rhombohedral Sn3GeTe4 (space group R3m, #160) by DFT (PBEsol) => mixing energy relative to GeTe and SnTe in the R3m structure 17.88 meV/atom
monoclinic SnGeTe2 (space group Pm, #6) by hybrid DFT (HSE06) (remark: doubtful: it includes the strain energy of another functional's geometry) => mixing energy relative to GeTe and SnTe in the R3m structure 23.91 meV/atom